1. Ba2CuSi2O7 [P-421m]: DFT (PBEsol) maximum site-projected spin moment 0.615 Bohr magnetons
2. (001)-oriented Sc3Zn4Al2 surface [C2/m], 21.8 Å thin film: BLYP workfunction 2.91 eV
3. (11-20)-oriented ZnInF6 surface [R-3], 13.2 Å thin film: DFT-LDA theoretical bandgap energy 0.00 eV
4. calcium titanate-type magnesium aluminate: PBE0 theoretical width of the largest electronic gap close to EF 7.892 eV, theoretical energy of the lowest unoccupied state relative to the highest occupied state 7.892 eV
5. (11-20)-oriented InGa4PSb4 surface [R3m], 4.3 Å thin film: HSE06 hybrid DFT theoretical bandgap energy 1.74 eV
6. Pb7S6Se [R-3], neutral Pb vacancy (next to 6 S), vs. pure elements, 28 atoms/cell: r2SCAN meta-GGA (remark: doubtful) formation energy 2.20 eV
7. LiSrP [P4/nmm], neutral Li vacancy, vs. pure elements, 24 atoms/cell: MS-PBEl formation energy 1.89 eV
8. Ba4Au2AsP [P2/m], S substituting for P, 1 of 4 replaced: HSE06 hybrid DFT theoretical width of the largest electronic gap close to EF 1.048 eV, theoretical energy of the lowest unoccupied state relative to the highest occupied state 0.000 eV
9. Pt4Ni5, (100)-oriented film, ~8 Å thick ({110} of the parent cubic lattice), outermost Ni replaced by Cu: HSEsol (remark: doubtful: the cells may be in different spin or electronic states, so their differences needn't come from the stated change) workfunction 4.86 eV
10. Pd3In [Pm-3m], Pb substituting for Pd, 1 of 24 replaced: r2SCAN meta-GGA D(E) averaged from about 0.4 eV below to about 0.4 eV above EF 0.471 states/eV per atom
11. (11-20)-oriented CoNi3Cu4 surface [R3m], 4.9 Å thin film: DFT (PBEsol) net spin moment 0.39 μB per atom
12. Mg2Zr2Zn [I4/mmm]: DFT (PBEsol) frequency of the lowest Γ-point optical mode (negative values denote imaginary frequencies) 92.16 1/cm
13. Ge2SnTe4 [P-1]: DFT-LDA D(E) averaged from about 0.4 eV below to about 0.4 eV above EF 0.400 states/eV per atom
14. Sr2Cu3Al6, (10-10)-oriented film, ≈13-Å-thick layer with the outermost Cu substituted by Ag, indices in the ordered crystal's lattice basis: HSE06 hybrid DFT workfunction 3.11 eV
15. Au [Fm-3m], (11-20) surface, 10.3 Å film: HSE06 hybrid DFT D(E) averaged from about 0.2 eV below to about 0.2 eV above EF 0.210 states/eV per atom
16. orthorhombic ZnGeN2 [Pna21]: HSE06 hybrid DFT theoretical bandgap energy 3.33 eV; vs expt.: band gap 3.3 eV (orthorhombic, direct)
17. (010)-oriented strontium trisulfide surface [Aea2], 16.1 Å thin film: DFT (PBEsol) E_vac − E_VBM 4.99 eV
18. Cd4ZnSe5 [R3m]: DFT-LDA (remark: doubtful: the gap is so narrow that the bands may be inverted) direction-averaged hole mass mh (harmonic mean) 0.093 mₑ
19. (110)-oriented Gd3CuO6 surface [P-1], 11.8 Å thin film: r2SCAN meta-GGA (remark: doubtful: the cells may differ in a second way, such as a distortion that only some of them made, so their differences needn't come from the stated change) CBM depth below vacuum 4.81 eV
20. HgZnTe2 [I-42d], (110) surface, 13.4 Å film: HSE12s theoretical bandgap energy 1.67 eV
21. BaSr2Zn [P4mm]: HSE06 hybrid DFT theoretical bandgap energy 0.00 eV
22. MnFe3Co3 [Fmm2]: DFT (PBEsol) E_form 0.05 eV/atom
23. Hf2ZrRhAu2Al3 [Amm2], neutral Hf-on-Au antisite, vs. pure elements, 36 atoms/cell: HSE06 hybrid DFT (remark: doubtful: it includes the strain energy of another functional's geometry) formation energy 3.73 eV
24. WPtNi2 [I-4m2]: MACE-MPA-0 (machine-learned potential) Voigt–Reuss–Hill shear modulus 102.3 GPa, VRH-averaged elastic modulus E 273.0 GPa, c11 339.8 GPa, c12 238.7 GPa, c13 218.5 GPa, c33 445.3 GPa